Calculated properties

Task: estimate the r2SCAN with a full core hole result for an O atom (neighbours Ga at 1.87 Å (which has 4 O), Ga at 1.93 Å (4 O), Ga at 1.95 Å (5 O); 2.26 Å from the defect) at an O vacancy (charge 0; the missing O was bonded to 1 In and 2 Ga; nearest metals Ga at 1.6 Å, Ga at 2.1 Å, In at 2.2 Å, Ga at 3.0 Å and Ga at 3.3 Å) in amorphous In-Ga-O with In:Ga = 1:5 (1 eV broadening, energies calibrated against the measured ZnO peak) (remark: such values missed their lab check; a learned potential made the glass).
Answer: O K-edge XANES onset energy at σ = 0.25 Mb 532.48 eV, center of mass of the O K-edge XAS spectrum between 528 and 548 eV 538.97 eV, E_peak (O K-edge XAS, peak 1 of 2) 534.6 eV and E_peak (O K-edge XAS, 2nd of 2 peaks) 540.2 eV

Q: What does B3LYP-D4/C-PCM give for the first transition state in the aqueous cleavage of the Si-N bond of Si(NHSiH3)2(NH2)-NHSiH3 (a cluster model of silicon nitride) by water (helped by NH3) (3 further explicit waters, etchant at 1 mol/L, associative path; at this point: Si-O forms and H transfer)?
A: The length of the Si–N bond to the leaving group is 1.754 angstrom, the imaginary frequency magnitude is 878 cm-1, the internuclear distance of the nascent Si–O bond is 1.933 angstrom and the bond angle between the attacking and departing groups is 88 deg.

Q: What does HSE give for vanadium on the Hf site in monoclinic hafnium dioxide (charge +2, spin 1/2, about C1 symmetry, nucleus: O with 1 V at 1.87 Å and 3 Hf at 2.29 to 2.78 Å, 2.44 Å from the atom with the most spin) (remark: a lower, rearranged state exists)?
A: The oxygen-17 hyperfine interaction tensor eigenvalue closest to zero is -4.22 MHz, the ¹⁷O HFC principal value Aii (second largest in magnitude) is -5.02 MHz, the ¹⁷O A-tensor eigenvalue of largest magnitude is -54.0 MHz and the core-polarization contribution to the ¹⁷O isotropic hyperfine coupling constant is 14.6 MHz.

Q: What does DD-r2SCAN give for N on C's site next to a vacancy of C in 4H-SiC in P63mc (on the hexagonal site of C and the quasi-cubic site of C, net spin 0 μB at charge +1 and 1 μB at charge 0, in a metastable form at charge 0) (remark: a lower electronic state was found; such values missed their lab check)?
A: The vertical photoluminescence energy for electron capture at charge +1 is 0.60 eV, the E_opt (vertical), electron photoionization to the conduction band from charge 0 is 1.94 eV, the Eem^vert (h⁺ capture, initial q = 0) is 1.56 eV and the E_abs for hole photoemission to the valence band from q = +1 (vertical) is 2.90 eV.

Q: What does binary-encounter-Bethe (BEB) theory on Hartree-Fock orbitals with an ωB97M-V threshold give for gaseous GaCl(OH2) (name: aquachlorogallium) (remark: this method missed its lab check)?
A: The total electron ionization (EI) cross-section maximum is 8.77 Å².

Task: estimate the r²SCAN result for diffusion of the pair of substitutional Cl and a vacancy on N sites along the (10-12) twin boundary in WC-type TaN (remark: not checked against measurements).
Answer: migration barrier Em, [1-210] direction 3.32 eV and migration barrier Em, [10-1-1] direction 5.14 eV

Q: What does r²SCAN give for V substituting for Zr in amorphous Ni50Zr50 (averaged over the different sites) (remark: this method missed its lab check; a learned potential made the glass; only 1 site gave a value; sites were chosen for an easy hop of the host's atom)?
A: The Ea(vacancy hop) − Ea(Zr self-hop), from barrier difference minus vacancy binding is 0.57 eV.

Task: estimate the r²SCAN result for vacancy-mediated migration of K in rhenium in P6_3/mmc (substituting for Re, as a complex with a vacant Re site).
Answer: q_Bader(K) at the transition state 0.49 e, magnetic moment of K at the transition state 0 μ_B, relaxation volume ΔV_rel at the transition state 5.5 Å^3 and nearest potassium-rhenium distance at the transition state 2.64 angstrom

Task: estimate the r2SCAN with half a core hole result for a hydroxyl's O at interstitial H (charge +1) in reduced-density amorphous InGaZnO4 (ρ = 4.75 g cm⁻³) (remark: such values missed their lab check; a learned potential made the glass; some sites aren't minima in HSE06; some sites include a lasting rearrangement of the glass).
Answer: centroid of the O K-edge X-ray absorption spectrum from 528 to 548 eV, broadened by 1 eV, aligned to the experimental peak of ZnO and averaged over the 3 O sites coordinated by 2 In and 1 Ga 540.30 eV, O K-edge NEXAFS centroid position (528 to 548 eV, broadened by 1 eV, energy axis calibrated on the experimental ZnO peak, mean of the 3 absorbing sites with a first coordination shell of 3 In) 539.83 eV, centroid of the O K-edge X-ray absorption spectrum from 528 to 548 eV, broadened by 1 eV, aligned to the experimental peak of ZnO and averaged over the 3 O sites coordinated by 1 In and 1 Ga 540.21 eV, centroid of the O K-edge X-ray absorption spectrum between 528 and 548 eV, broadened by 1 eV, aligned to the experimental peak of ZnO and averaged over the 4 sites where O is coordinated by 1 In, 1 Ga and 1 Zn 539.95 eV and centroid of the O K-edge X-ray absorption spectrum from 528 to 548 eV, broadened by 1 eV, aligned to the experimental peak of ZnO and averaged over the 7 O sites coordinated by 1 In and 2 Zn 539.99 eV

Task: estimate the CCSD(T)//ωB97X-D3(BJ) result for bond scission in a free GeCl3(O2CH) molecule to form GeCl3 and O2CH (remark: not checked against measurements).
Answer: bond dissociation energy (BDE) at 0 K 4.05 eV

Task: estimate the r2SCAN+rVV10//rev-vdW-DF2 result for Cu(CH3CH(CH2)CH3) adsorbed on Al/Cu-terminated θ-CuAl2(101) (remark: the same calculation in rev-vdW-DF2 missed its lab check; a bond is so stretched that an adsorbate may be little more than its pieces).
Answer: formation energy relative to Cu(s), CH4(g) and H2(g) 2.40 eV

Q: What does GGA-PBEsol give for the band of the Ge-C stretch of CH3 bonded to Ge (one mode per cell) at the reacting site after the step SiH3CH3(g) → SiH3* + CH3* (at the two atoms of one dimer (bare Ge and bare Ge)) on Si (001) (2×1 phase, H-capped elsewhere) (2.4 nm² supercell) (remark: not checked against measurements; the product may have lower forms)?
A: The integrated IR absorption intensity per cell, polarised along the surface normal is 2.1 km/mol.

Q: What does r2SCAN+rVV10 give for SiMe3(NMe2) adsorbed on AlN(10-10), with one NH2 on each top Al and one H on each top N (molecular adsorbate, areal density 1.08 nm⁻²)?
A: The d_min(H···N) for N-H···N hydrogen bonds donated by the surface is 2.27 angstrom.

Task: estimate the r2SCAN+rVV10 result for an N atom (in C4H13N2O3Si; bonded to 2 C and Si) of the adsorbed product of the step O-SiH(NMe2)2* + O3 → O-Si(NMe2)2(OOOH)* (earlier: SiH(NMe2)3 binds at O-H and loses NMe2 as HNMe2) on α-cristobalite SiO2(101) with 4.9 single silanols per nm² (coverage 0.61 per nm²) (remark: the product may have lower forms).
Answer: internuclear distance of the nitrogen-carbon bond 1.45 angstrom, internuclear distance of the nitrogen-silicon bond 1.68 angstrom and height relative to the topmost heavy atom of the surface before adsorption 2.1 angstrom

Task: estimate the RPBE//rev-vdW-DF2 result for SiH3CH3 adsorbed on Co/Si-terminated CoSi(100) precovered with 3.4 CO per nm² (1.17 nm² cell) (remark: the same calculation in rev-vdW-DF2 missed its lab check on clean surfaces).
Answer: adsorption energy ΔE_ads (exothermic negative) -0.61 eV

Task: estimate the DD-PBE0 on HSE06 geometries result for N on O's site next to Ti on In's site in bixbyite In2O3 in Ia-3 (charge +1, spin 1/2, on the In site with 6 O at a mean 2.19 Å, about C1 symmetry, nucleus: O with 4 In at 2.14 to 2.23 Å, 2.87 Å from the atom with the most spin) (remark: this charge is never the stable one).
Answer: isotropic ¹⁷O hyperfine constant A_iso -7.22 MHz, A_dip(¹⁷O) (A∥ = A_iso + 2A_dip) -5.10 MHz, ¹⁷O NQCC 1.27 MHz and atomic spin population (Voronoi partitioning) 0.028 electrons